Simulation summary

At the MS-B86bl level, TiN in P-6m2 (remark: doubtful) shows a net magnetization of 0.4 μ_B/atom.